First-principles data

With HSE06 ΔSCF on r2SCAN geometries, we obtain for an O atom (neighbours Zn at 1.95 Å (which has 4 O), Ga at 1.97 Å (4 O), Zn at 2.02 Å (4 O), Zn at 2.18 Å (5 O)) in amorphous InGaZnO4 (cooled at 3 K/ps) (defect-free, quenched sample 2) (remark: not checked against measurements; a learned potential made the glass) a core-level O 1s binding-energy shift (relative to its element's mean in the defect-free film) of 0.29 eV.
With transition-state theory on HSE06-D3(BJ)//r2SCAN+rVV10 with a ωB97M-V cluster correction, we obtain for the etch step (*O)SiF3 + H2O(g) → *OH + SiF3(OH)(g) (H2O breaking the last Si-O back bond) on low-cristobalite SiO₂(101) carrying 4.9 single silanol (≡Si–OH) sites per nm² (1.63 nm² cell) (remark: r2SCAN+rVV10 missed its lab check on barriers) a log10 of the rate of crossing the barrier in s⁻¹ (from the gas at 1 Torr, per free site, 25 °C) of -12.1, a log10 of the rate of crossing the barrier in s⁻¹ (from the gas at 1 Torr, per free site, 250 °C) of -6.4, a log10 of the rate of crossing the barrier in s⁻¹ (from the gas at 1 Torr, per free site, 600 °C) of -3.3, a log10 of the rate constant of crossing the barrier in s⁻¹ (from the adsorbed state, 25 °C) of -9.2, a log10 of the rate constant of crossing the barrier in s⁻¹ (from the adsorbed state, 250 °C) of -0.2 and a log10 of the rate constant of crossing the barrier in s⁻¹ (from the adsorbed state, 600 °C) of 4.5.